Calculated properties

compound  space group  case  theory  remark  result
m-O2Zr  -  Se_O, on the O site with 3 Zr neighbours at a mean 2.09 Å, net spin 1 μB at charge +3 and 0 μB at charge +2  HISS  it has rearranged away from the named sites; one charge is never the lowest (negative U); the host also self-traps holes; such values missed their lab check  emission width at 0 K (hole capture at charge +2) 0.50 eV
GaN(0001) with 75% of a monolayer of Cl, counted per top Ga atom  -  one impact of a neutral 25 eV Ar atom, incident along the normal, aimed at a point 0.1 Å from the middle of the widest gap between the top atoms, on a line that passes 0.89 Å from Ga 0.1 Å below the top and 0.96 Å from N 0.7 Å below the top, slab at 0 K, depths below the host's highest atom, negative above it  r2SCAN molecular dynamics  one trajectory, not a mean  distance from the projectile to its nearest atom (at 1.2 fs) 3.68 Å; distance from the projectile to its nearest atom (at 7.1 fs) 3.18 Å; distance from the projectile to its nearest atom (at 13 fs) 2.74 Å; distance from the projectile to its nearest atom (at 19.1 fs) 2.42 Å; distance from the projectile to its nearest atom (at 25.6 fs) 2.29 Å; distance from the projectile to its nearest atom (at 32.5 fs) 1.93 Å
oxygen vacancy (V_O) in amorphous indium gallium oxide with In:Ga = 1:2  -  -  HISS + transition-state theory with r2SCAN prefactors  a learned potential made the glass; not checked against measurements  standard deviation over samples of the activation energy of the defect's diffusivity (charge +2, 100 to 400 °C) 0.37 eV
4H-SiC (11-20), clean  -  C atom (bonded to 2 H, C and S) of intact adsorbed EtSH, coverage 0.93 per nm²  PBEsol ΔSCF on r2SCAN+rVV10 geometries  its lab check passed, but had no case like this; at best metastable, as a reacted form is lower; less sure, as electrons probably drifted into a level that the hole pulls down  core-level C 1s binding energy (from the vacuum level of the adsorbate-free surface, calibrated to one measured line) 291.15 eV; core-level C 1s binding-energy shift (relative to the substrate's own line) 3.05 eV
cubic Mo  Im-3m, No. 229  free-standing 1.18 nm thick (111) film, 13 atomic layers, with 5.8 Cl atoms/nm² adsorbed in an ordered layer on the top face, 300 K, current along [10-1], by projection on atomic spheres  r2SCAN  -  share of the ballistic conductance (layer 12 from the top) 5.2 %; share of the ballistic conductance (layer 13 from the top) 13.7 %
reactant complex of the gas-phase protolysis Ta((CH3)3CN)(N(CH3)2)3 + H2O2 → Ta((CH3)3CN)(N(CH3)2)2(OOH) + HN(CH3)2  -  singlet  PW6B95-D3(BJ)//ωB97X-D3(BJ)  not checked against measurements  enthalpy at 298 K relative to the separated reactants -28.0 kJ/mol
gaseous LaCl2I  -  name: dichloroiodolanthanum  binary-encounter-Bethe (BEB) theory on G0W0 levels//ωB97X-D3(BJ)  not checked against measurements  total electron-impact ionization cross section at 70 eV 17.9 Å²; total electron-impact ionization cross section at 100 eV 16.7 Å²; total electron-impact ionization cross section at 200 eV 12.5 Å²; total electron-impact ionization cross section at 500 eV 6.96 Å²; total electron-impact ionization cross section at 1000 eV 4.13 Å²
m-HfO2  -  Zr_Hf–H_i pair, charge 0, spin 1/2, about C1 symmetry, nucleus: Hf with 7 O at 2.05 to 2.25 Å, 3.34 Å from the atom with the most spin  HSE06  hardly checked against measurements for such a metal; this charge is never the stable one; the isotropic part lacks core polarization  isotropic ¹⁷⁷Hf hyperfine coupling a 14.3 MHz; axial ¹⁷⁷Hf hyperfine coupling b (A∥ = a + 2b) -0.54 MHz
Ga vacancy-H complex in the near-interface region of Al2O3 on (0001) GaN  -  3.4 Å into the GaN from interface 1, the Ga face, (0001), of GaN against Al2O3  HISS  one site in one model; the defect moves or rebonds away from this site; includes a wider rearrangement of the stack; not checked against measurements  binding energy (positive if bound) relative to a free H atom (charge +4 before and after) 4.70 eV; binding energy (positive if bound) relative to a free H atom (charge +3 before and after) 4.55 eV; binding energy (positive if bound) relative to a free H atom (charge +2 before and after) 4.00 eV; binding energy (positive if bound) relative to a free H atom (charge +1 before and after) 5.03 eV; binding energy (positive if bound) relative to a free H atom (Fermi level at mid-gap of GaN) 4.42 eV
Si(111)-2×2 with adatoms plus rest atoms, clean  -  Cl atom (in CH3AlCl; bonded to Al, and to Si of the surface) of reacted AlMe2Cl (split into CH3AlCl (on Si) and CH3 (on Si)), coverage 0.65 per nm²  r2SCAN ΔSCF on r2SCAN+rVV10 geometries  not checked against measurements; the real surface's full reconstruction is left out; other products may be lower  core-level Cl 2p3/2 binding-energy shift (relative to Cl bonded to Al in gaseous AlMe2Cl) -0.64 eV; initial-state part of the Cl 2p3/2 shift (relative to Cl bonded to Al in gaseous AlMe2Cl) 1.92 eV; final-state (screening) part of the Cl 2p3/2 shift (relative to Cl bonded to Al in gaseous AlMe2Cl) -2.56 eV
amorphous ternary oxide containing indium and zinc in a mole ratio of 1 to 3  -  O atom (bonded to 1 In and 3 Zn at 1.98 to 2.20 Å) (the higher in coupling of 2 such), defect-free, quenched sample 7  r2SCAN  such values missed their lab check; a learned potential made the glass  quadrupole coupling C_Q of ¹⁷O 3.52 MHz; field-gradient asymmetry η 0.74
amorphous ternary oxide containing gallium and zinc in a mole ratio of 2 to 1  -  Zn atom (bonded to 5 O; to 6 O without the defect; 3.01 Å from the defect) at an O vacancy holding two H (charge 0; as two H on metals; the missing O was bonded to 2 Ga and 2 Zn; nearest metals Ga at 2.2 Å, Ga at 2.4 Å, Zn at 2.5 Å, Zn at 2.6 Å and Ga at 3.6 Å)  LAK on r2SCAN geometries  such values missed their lab check; a learned potential made the glass  quadrupole coupling C_Q of ⁶⁷Zn 21.5 MHz
hydrogen in-diffusion at Ru(10-10)  -  the most weakly bound atom of an adsorbed layer of 14.4 H atoms/nm² (10 per cell), with the others left on the surface, from its most stable site on the surface to that up to 2.15 Å deep  rev-vdW-DF2  not checked against measurements; the saddle leads to a state with another adatom moved  overall barrier (without zero-point energy) 1.19 eV; zero-point correction to the barrier 0.05 eV; rate prefactor (300 °C) 8.2e+12 s⁻¹
AlN  -  B_Al–Ge_Al pair, charge -1, atom: B with 3 N at 1.39 to 1.57 Å, part of the defect  PBEsol ΔSCF on r2SCAN geometries  such values missed their lab check, which had only other elements  core-level B 1s binding-energy shift (relative to B on Al's site at charge 0) -2.06 eV
the aqueous cleavage of the Si-N bond of SiF3-N(SiH3)2 (a cluster model of silicon nitride) by HF2⁻  -  4 further explicit waters, etchant at 1 mol/L, an alternative to the lowest path found, associative path  ωB97M-V/C-PCM//B3LYP-D4  this method missed its lab check; ωB97M-V's Si-N barriers are far below those from measured etch rates  Gibbs energy barrier at 25 °C (largest rise from the reactants or any minimum reached first) 32.7 kJ/mol
a-InGaZnO (In:Ga:Zn = 1:3:6)  -  O atom (of those within 4 Å) whose 1s level changes most at an O vacancy (charge +2)  HSE06 ΔSCF on r2SCAN geometries  not checked against measurements; a learned potential made the glass; without the cell's charged background, about 0.2 eV higher per unit of positive charge; some sites aren't minima in HSE06; most sites include a lasting rearrangement of the glass  core-level O 1s binding-energy shift (relative to its element's mean in the defect-free film, mean over the 6 sites where it's bonded to 1 Ga and 3 Zn) 0.88 eV; core-level O 1s binding-energy shift (relative to its element's mean in the defect-free film, mean over the 4 sites where it's bonded to 1 In, 1 Ga and 1 Zn) -0.05 eV; core-level O 1s binding-energy shift (relative to its element's mean in the defect-free film, mean over the 7 sites where it's bonded to 1 In, 1 Ga and 2 Zn) 0.63 eV; core-level O 1s binding-energy shift (relative to its element's mean in the defect-free film, mean over the 3 sites where it's bonded to 1 In and 3 Zn) 0.10 eV; core-level O 1s binding-energy shift (relative to its element's mean in the defect-free film, mean over the 3 sites where it's bonded to 4 Zn) 0.43 eV